Computed values

Within rev-vdW-DF2//r2SCAN+rVV10, the etch step (*O)SiF3 + H2(g) → *OH + SiHF3(g) (H2 breaking the last Si-O back bond; once the site has reacted with 2 HF) on amorphous SiO2 with a surface OH concentration of 4.1 × 10¹⁴ cm⁻² (initial coordination shell of the reacting Si: 3 F at 1.56, 1.57 and 1.57 Å plus 1 O at 1.60 Å, scissile bond 1.60 Å, supercell area 1.45 nm²) (remark: not checked against measurements; one patch of a glass that a learned potential made; one site of one small amorphous model; the surface is metastable, as it has a lower form) is found to have an E_ads = E(surface + reactant) − E(surface) − E(reactant) of -0.08 eV, an overall reaction energy (isolated reactants to isolated products) of 1.18 eV, a reaction energy from separated reactants to separated products at the most favorable site found of 0.98 eV and a reaction energy from separated reactants to adsorbed products of 0.79 eV.